Computed values

| Formula | Case | Functional | Remark | Result |
|---|---|---|---|---|
| amorphous GeS2 | reaction S-S + H2O → S-OH + H-S of one molecule with one S-S bond, at one 2.05 Å bond picked for a low product, with the attacked S bonded to 2 S, and the leaving S to 1 S and 1 Ge at an angle of 98° to the bond | transition-state theory on r2SCAN+rVV10 | not checked against measurements; a learned potential made the glass; no tunnelling or back reaction | log10 of the pre-exponential factor in s⁻¹ at 900 °C, including the zero-point contribution 11.0 |
| a-SiCN:H (21 at.% H, Si46N32C26H28) | reaction Si-C + HCl → Si-Cl + H-C of one molecule with one Si-C bond, at one 1.96 Å bond picked for a low transition state and as typical, with the attacked Si bonded to 2 N and 2 C, and the leaving C to 1 H and 3 Si at angles of 106°, 114° and 120° to the bond | transition-state theory on r2SCAN+rVV10 | not checked against measurements; the glass is a bond-switching model; no tunnelling or back reaction | log10 of the pre-exponential factor in s⁻¹ at 25 °C, including the zero-point contribution 13.8; log10 of the pre-exponential factor in s⁻¹ at 400 °C, including the zero-point contribution 13.1; log10 of the pre-exponential factor in s⁻¹ at 900 °C, including the zero-point contribution 13.0 |
| amorphous SiO2 of low density | reaction Si-O + H2 → Si-H + H-O of one molecule with one Si-O bond, at one 1.62 Å bond picked for a low transition state, with the attacked Si bonded to 4 O, and the leaving O to 2 Si at an angle of 129° to the bond | transition-state theory on r2SCAN+rVV10 | not checked against measurements; the glass is a bond-switching model; no tunnelling or back reaction | log10 of the pre-exponential factor in s⁻¹ at 900 °C, including the zero-point contribution 8.6 |
| amorphous phase of SrTiO3 | reaction Sr-O + NH3 → Sr-NH2 + H-O of one molecule with one Sr-O bond, at one 2.79 Å bond picked as typical, with the attacked Sr bonded to 8 O, and the leaving O to 3 Ti and 2 Sr at angles of 75°, 83°, 88° and 161° to the bond | transition-state theory on r2SCAN+rVV10 | not checked against measurements; a learned potential made the glass; other bonds change too; the attacked bond doesn't fully break; no tunnelling or back reaction | log10 of the pre-exponential factor in s⁻¹ at 25 °C, including the zero-point contribution 15.8; log10 of the pre-exponential factor in s⁻¹ at 400 °C, including the zero-point contribution 14.4; log10 of the pre-exponential factor in s⁻¹ at 900 °C, including the zero-point contribution 14.1 |
| amorphous fluorinated silicon oxide (SiOF) with 7 at.% fluorine (simulation cell Si36F8O68) | reaction Si-O + HBr → Si-Br + H-O of one molecule with one Si-O bond, at one 1.62 Å bond picked for a low transition state, with the attacked Si bonded to 1 F and 3 O, and the leaving O to 2 Si at an angle of 133° to the bond | transition-state theory on r2SCAN+rVV10 | not checked against measurements; the glass is a bond-switching model; rough, as the saddle's unstable mode wasn't resolved; no tunnelling or back reaction | log10 of the pre-exponential factor in s⁻¹ at 900 °C, including the zero-point contribution 10.4 |
| amorphous phase of GeSe2 | reaction Ge-Se + NH3 → Ge-NH2 + H-Se of one molecule with one Ge-Se bond, at one 2.37 Å bond picked for a low transition state, with the attacked Ge bonded to 4 Se, and the leaving Se to 2 Ge at an angle of 101° to the bond | transition-state theory on r2SCAN+rVV10 | not checked against measurements; a learned potential made the glass; a higher saddle may lie on the way; no tunnelling or back reaction | log10 of the pre-exponential factor in s⁻¹ at 25 °C, including the zero-point contribution 15.5; base-10 logarithm of the unimolecular rate constant in s⁻¹ for reaction of the pre-reactive complex at 400 °C 8.7; reaction rate per bond at 400 °C in equilibrium with a gas reservoir at 1 bar (log10 of the value in s⁻¹) 3.3; log10 of the pre-exponential factor in s⁻¹ at 400 °C, including the zero-point contribution 14.3; base-10 logarithm of the unimolecular rate constant in s⁻¹ for reaction of the pre-reactive complex at 900 °C 10.8; reaction rate per bond at 900 °C in equilibrium with a gas reservoir at 1 bar (log10 of the value in s⁻¹) 4.5 |